crystal	space group	method	remark	result
TaWN2	P-6	DFT (PBEsol)	doubtful	ρ(300 K) 96.0 μΩ-cm
ZnAgRhH6	F-43m	HSE06 hybrid DFT	-	calculated energy gap 2.49 eV